At the HSE06 hybrid DFT level, rhombohedral Ge₅Te₄S in #160 shows a computed minimum direct band gap of 1.01 eV.